First-principles data

1. monoclinic V3Si2O8 in P2_1/c: the RPA on the spins' coupling (on r2SCAN+U's orbitals) lead of parallel spins by the RPA -15 meV per magnetic atom
2. monoclinic zinc manganese fluoride (ZnMnF5) in C2/c: the RPA on the spins' coupling (on r2SCAN+U's orbitals) lead of parallel spins by the RPA -9 meV per magnetic atom, coupling across one anion by the RPA -4.5 meV
3. Cs2MnF5 in P4/mmm: the RPA on the spins' coupling (on r2SCAN+U's orbitals) lead of parallel spins by the RPA -27 meV per magnetic atom, coupling across one anion by the RPA -13.3 meV
4. monoclinic Cr2O(PO4) in C2/c: the RPA on the spins' coupling (on r2SCAN+U's orbitals) lead of parallel spins by the RPA -93 meV per magnetic atom
5. monoclinic barium copper manganese fluoride (Ba2CuMn2F14) in C2/c: the RPA on the spins' coupling (on r2SCAN+U's orbitals) (remark: too small to rank the orders) lead of parallel spins by the RPA -3 meV per magnetic atom
6. KFeH4P4O14 in P-1: the RPA on the spins' coupling (on r2SCAN+U's orbitals) (remark: too small to rank the orders) lead of parallel spins by the RPA -1 meV per magnetic atom
7. rhombohedral LaFeO3 in R-3c: the RPA on the spins' coupling (on r2SCAN+U's orbitals) lead of parallel spins by the RPA -215 meV per magnetic atom, coupling across one anion by the RPA -35.9 meV
8. monoclinic sodium copper fluoride (NaCu3F7) in C2/c: the RPA on the spins' coupling (on r2SCAN+U's orbitals) lead of parallel spins by the RPA -11 meV per magnetic atom
9. Sr(VO)2(PO4)2 in Fdd2: the RPA on the spins' coupling (on r2SCAN+U's orbitals) (remark: too small to rank the orders) lead of parallel spins by the RPA 0.0 meV per magnetic atom
10. tetragonal rubidium manganese fluoride (Rb2MnF5) in P4/mmm: the RPA on the spins' coupling (on r2SCAN+U's orbitals) lead of parallel spins by the RPA -31 meV per magnetic atom, coupling across one anion by the RPA -15.6 meV
11. tetragonal NiSb2O4 in P4_2/mbc: the RPA on the spins' coupling (on r2SCAN+U's orbitals) (remark: too small to rank the orders) lead of parallel spins by the RPA -5 meV per magnetic atom
12. NaCa3Fe3AlSi8O24 in P1: the RPA on the spins' coupling (on r2SCAN+U's orbitals) (remark: too small to rank the orders) lead of parallel spins by the RPA 0.0 meV per magnetic atom
13. Rb3Mn2F7 in I4/mmm: the RPA on the spins' coupling (on r2SCAN+U's orbitals) lead of parallel spins by the RPA -20 meV per magnetic atom, coupling across one anion by the RPA -3.9 meV
14. Fe2O2(TeO3) in P21/c: the RPA on the spins' coupling (on r2SCAN+U's orbitals) lead of parallel spins by the RPA -128 meV per magnetic atom
15. triclinic KMo2(P2O7)2 in P-1: the RPA on the spins' coupling (on r2SCAN+U's orbitals) (remark: too small to rank the orders) lead of parallel spins by the RPA -2 meV per magnetic atom
16. rhombohedral iron indium fluoride (FeInF6) in R-3: the RPA on the spins' coupling (on r2SCAN+U's orbitals) (remark: too small to rank the orders) lead of parallel spins by the RPA -2 meV per magnetic atom